- SnSbSe₃(1 0 1̄) slab [P2₁/m], Se-terminated, with Sn beneath: r2SCAN+rVV10 surface energy 0.31 J/m^2
- NiAsO₂(1 0 0) slab [P2/c], terminated by a half layer of As, with O beneath: r2SCAN meta-GGA surface energy 0.37 J/m^2